DFT results

formula; space group; case; experimental value; method; remark; result
Ga2ScN3; P63mc; Cd substituting for Ga (site 1 of 2), 6.25% Cd; -; r2SCAN+D3(BJ)-ATM; -; "computed largest eigenvalue gap in the neighborhood of the Fermi level 2.227 eV; computed HOMO-LUMO gap 0.000 eV"
O3S3Sc4; R32, rhombohedral; -; -; GGA-PBE; -; "a-axis lattice constant 5.849 angstrom; lattice parameter c 16.31 angstrom; ρ 3.341 g/cm³; nearest-neighbor distance averaged over all atoms 2.266 angstrom; average distance from S to its 4 nearest neighbors 2.550 angstrom"
AsGaIn2P2; Cc, monoclinic; (010) facet, slab thickness = 18.5 Å; -; r²SCAN; -; VBM depth below vacuum 5.35 eV
ordered Ge0.5Si2.5N4; Pm, monoclinic; -; -; GGA-PBE; -; "a-axis lattice constant 7.723 angstrom; lattice parameter b 2.957 angstrom; lattice parameter c 7.746 angstrom"
CoRu2Sn; Fm-3m, cubic; neutral Sn antisite on the Co site (Sn_Co), 32-atom host supercell, chemical potentials taken from the elemental phases; -; rSCAN; doubtful: it includes the strain energy of another functional's geometry; defect formation enthalpy ΔHf 0.03 eV
ordered In0.5Ga0.5N; R3m, rhombohedral; (11-20) facet, slab thickness = 8.5 Å; -; PW91; -; VBM depth below vacuum 5.13 eV
ordered AlP0.2As0.6Sb0.2; Cm, monoclinic; (010) facet, slab thickness = 8.1 Å; -; DFT-LDA; doubtful: it includes the strain energy of another functional's geometry; specific surface energy 0.87 J m-2
ordered Sn0.5Ge0.5O2; P2/c, monoclinic; neutral vacancy on the Sn sublattice (V_Sn), simulation box of 24 atoms; -; r2SCAN+D3(BJ)-ATM; -; "net spin magnetisation per cell 4 μ_B; largest single-site spin moment (m_max) 0.702 μ_B"
AlAs; Pa-3; neutral Al interstitial, 32-atom cell, Al-rich; -; r²SCAN; doubtful: it includes the strain energy of another functional's geometry; defect formation enthalpy ΔHf 3.13 eV
NbTaTe6V; Cm, monoclinic; -; -; GGA-PBEsol; -; "density of states within about 0.4 eV of the Fermi energy 0.455 states/eV per atom; alloy formation enthalpy from the C2/m parent compounds Ta2NbTe6 and V2NbTe6 2.059 meV atom⁻¹"
rutile HfO2; P42/mnm; N substituting for O, 6.25% N; -; GGA-PBEsol; -; "a-axis lattice constant 4.846 angstrom; lattice parameter c 3.215 angstrom; mean dopant–neighbour distance over the 3 closest atoms 2.133 angstrom; change in average atomic volume 0.815 %"
PbSe2Ta; P-6m2, hexagonal; (11-20) facet, slab thickness = 7.0 Å; -; GGA-PBE; -; specific surface energy 0.76 J m-2
beta-LiPb; Pm-3m, cubic; (110) facet, slab thickness = 5.0 Å; -; GGA-PBEsol; -; WF 3.40 eV
rock-salt lithium chloride; -; (110) facet, slab thickness = 14.3 Å; bulk LiCl (rock salt, Fm-3m): band gap = 9.4 eV (mostly low-temperature values); GGA-PBEsol; -; computed band gap 5.20 eV
YNbO4; P2/c; (001) surface, 7.9 Å film; -; SevenNet-l3i5 (machine-learned potential); -; specific surface energy 0.78 J m-2
GeBiInTe4; R3m; sheet, 1 layer; -; rVV10; -; formation energy -0.12 eV atom⁻¹
GeO8Zr3; I-42m, tetragonal; Ta-for-Zr substitution (Ta_Zr) (4-fold site), 1-in-6 replacement; -; GGA-PBE; -; net spin magnetisation per cell 1 μ_B
CrSi2-type niobium digermanide; -; -; formation enthalpy = -87.1 kJ/mol, or -0.301 eV/atom (hexagonal, 298 K, derived from disproportionation temperature and thermodynamic data); PET-MAD-S 1.6 (machine-learned potential); -; formation energy -0.33 eV atom⁻¹
HfSSe; P3m1, trigonal; two-dimensional structure, 2-layer slab; -; HSE06@PBE; -; computed lowest direct band-gap energy E_dir 2.525 eV
calcite-type FeBO3; R-3c; In substituting for Fe, 1 in 8; -; PBEsol+U; -; "computed largest eigenvalue gap in the neighborhood of the Fermi level 2.147 eV; computed HOMO-LUMO gap 2.147 eV"
AlInO3; P63/mmc, hexagonal; Si-for-Al substitution (Si_Al), 1-in-6 replacement; -; AM05; doubtful: it includes the strain energy of another functional's geometry; substitution energy E_sub 2.40 eV
AlBN2; -; two-dimensional structure; -; PET-OMat-S (machine-learned potential); doubtful: the cell and its end members may not have kept one structure; mixing energy relative to isostructural BN and AlN sheets 266.9 meV atom⁻¹
Hf3N8Si3; R3, rhombohedral; -; -; GGA-PBEsol; -; formation energy -1.30 eV atom⁻¹
As3Cs6In; P21/m, monoclinic; (010) facet, slab thickness = 12.9 Å; -; HSE06@PBE; -; electron affinity χ 1.47 eV